First-principles data

Hf₄BP₃ (space group #221), under 6 GPa pressure by LDA (VWN) -> DOS near E_F (about ±0.2 eV) 0.356 states/eV per atom
CrCoPt2 (space group P4/mmm), +1.5% biaxial strain in the (001) plane by DFT (PBEsol) (remark: doubtful) -> strain along the (001) plane normal -1.339 %
Ru₂PdCu₃Fe₆ (space group #123), lattice parameters set to Fe₆Cu₃PdNi₂ values by DFT (PBEsol) -> average nearest-neighbor distance 2.512 Å, average Ru-site bond length (12 nearest neighbors) 2.531 Å
SnAl₂GaLa₂ (space group #187), P6̄m2-type order, 25% pairs of dissimilar atoms by MS-PBEl -> DOS near E_F (about ±0.4 eV) 0.455 states/eV per atom
Co₂CaGe₂ (space group #139) by HSE06 hybrid DFT -> ΔH_f -0.26 eV atom⁻¹
MnCo (space group #123) by DFT (PBEsol) -> bulk modulus K 249 GPa
Co₁₂Ti₃Ta (space group #71) by DFT (PBEsol) -> magnetic moment 0.68 μB/atom
Cu4ZnHgGe2S2Se6 (space group Cm), -1.5% biaxial strain in the (001) plane by SevenNet-l3i5+D3(BJ) (machine-learned potential) -> E(ε) − E(0) 2.897 meV per atom, half-trace of the in-plane stress tensor (compression negative) -1.456 GPa
GaAl4AsSb4 (space group Imm2), at 3 GPa by TASK (remark: doubtful) -> electron effective mass m* 0.22 m_0
IrBa₃O₆ (space group #12), -1.2% (010) biaxial strain by HSE06 hybrid DFT -> theoretical band gap E_g 1.65 eV
TiSiC₂ (space group #186), +0.75% uniaxial strain parallel to [112̄0] by r2SCAN meta-GGA -> a-axis length 3.185 Å, length of lattice vector c 10.66 Å, mass density 3.529 g cm⁻³, average nearest-neighbor distance 1.930 Å, shortest bond length from Ti to its first coordination sphere 1.998 Å, longest Ti bond length in the first coordination shell 2.078 Å
AgZnGaSe3 (space group Cm), +1% uniaxial strain along [010] by r2SCAN+D3(BJ)-ATM -> cell volume per atom 24.0 Å³ per atom
TiSn₃SSe₇ (space group #8) by HSE06 hybrid DFT -> theoretical band gap E_g 0.47 eV
LiSeAsTe (space group Cm) by DFT (PBEsol) -> lowest optical phonon frequency at Γ (imaginary shown as negative) 36.10 cm-1
LaPb2TaO6 (space group I4/m), at 6 GPa by AM05 -> theoretical band gap E_g 1.51 eV
Hg₄Cd₂S₃Se₃ (space group #8), -2.4% biaxial strain parallel to (100), zero out-of-plane strain by N12 -> E(ε) − E(0) 12.44 meV per atom, half-trace of the in-plane stress tensor (compression negative) -2.960 GPa
Sc₅LuSe₄Te₄ (space group #2) by mBEEF -> DOS near E_F (about ±0.4 eV) 0.458 states/eV per atom
PdPt₇ (space group #225) by optB86b-vdW -> cell volume per atom 15.3 Å³ per atom
MnMg₆As₂ (space group #190) by HSE06 hybrid DFT (remark: not the ground state; doubtful: it includes the strain energy of another functional's geometry) -> configurational energy relative to the ordered P6̄2m structure containing 50% unlike pairs 41.26 meV per atom
C₁₂H₁₆NiO₂Se₈ (space group #2) by HSE06+D3(BJ) (remark: doubtful: it relaxed to a cell whose proportions differ from the given one's by over 8%) -> theoretical band gap E_g 0.89 eV
AlErB₂O₆ (space group #148) by DFT (PBEsol) -> mass density 5.362 g cm⁻³, average nearest-neighbor distance 1.525 Å, a-axis length 4.690 Å, length of lattice vector c 15.21 Å, average Er-site bond length (6 nearest neighbors) 2.280 Å
Cu₃Pt₄Co (space group #139) by EAM (force field) -> cell volume per atom 12.8 Å³ per atom
PbCo₂Mn (space group #225), +1.5% uniaxial strain parallel to [001] by MS-B86bl -> cell volume per atom 14.0 Å³ per atom
VBSbO (space group #129), lattice parameters set to VBAsO values by DFT (PBEsol) -> magnetic moment 0.58 μB/atom
Ti₃C₂N (space group #71) by LDA (VWN) -> DOS near E_F (about ±0.2 eV) 0.272 states/eV per atom
Pu (space group #70), +3.6% (010) biaxial strain by r2SCAN meta-GGA -> DOS near E_F (about ±0.2 eV) 2.088 states/eV per atom, mean Fermi speed 2.416 10⁵ m/s, E(ε) − E(0) 54.25 meV per atom, half-trace of the in-plane stress tensor (compression negative) 13.19 GPa
gamma-InSe (space group #160), +1% uniaxial strain parallel to [11̄00] by rev-vdW-DF2 -> E(ε) − E(0) 0.459 meV per atom, axial stress under uniaxial loading (tensile positive) 0.507 GPa
RuO₄ (space group #15) by r2SCAN+D3(BJ) -> electron effective mass m* 2.37 m_0
FeLaMg₂Ba (space group #123) by AM05 -> cell volume per atom 27.6 Å³ per atom
AuInSn (space group R3m) by MS-PBEl (remark: doubtful) -> mean Fermi speed 10.77 10⁵ m/s
Fe₅ZrTa₄ (space group #123), under 6 GPa pressure by r2SCAN+rVV10 -> cell volume per atom 14.2 Å³ per atom
ordered In₀.₅Ga₀.₅Cl₃ (space group #5) by PET-OMat-S+D3(BJ) (machine-learned potential) -> lowest optical phonon frequency at Γ (imaginary shown as negative) 66.86 cm-1